r²SCAN with HSE06 band edges gives Ni incorporated on the Ta sublattice in baddeleyite-type TaON (remark: further charges may be stable) a ZPL energy for electron capture by the +2 charge state of 1.75 eV, a structural relaxation energy after a defect of charge +2 captures an electron of 0.50 eV, an average phonon energy for electron capture in charge state +2 of 78 meV, a photoluminescence peak energy for radiative recombination of a conduction-band electron with the defect in charge state +2 of 1.25 eV and a 300 K emission peak width (FWHM) for capture of a CBM electron by the +2 charge state of 0.49 eV.

r2SCAN gives SrMg₂AuGe (I4mm) a zz component of the Au electric-field-gradient tensor in its principal axis system of -20.9 ×10²¹ V/m², an asymmetry parameter of the electric field gradient at Au of 0.00, an absolute value of eQV_zz/h at the gold nucleus of 277 MHz and a highest ν_NQR(Au) of 138 MHz.

r2SCAN gives tetragonal YC₂ (temperature: 600 K) a median heat-carrier lifetime in the most thermally conductive direction of 6.4 ps.

r²SCAN with HSE06 band edges predicts that vanadium incorporated on the Ta sublattice in monoclinic RbTaO₃ (4i, frac. coords. 0.26 0 0.7, growth conditions minimizing the defect's E_form) has a formation energy (EF = Eg/2) of 1.02 eV.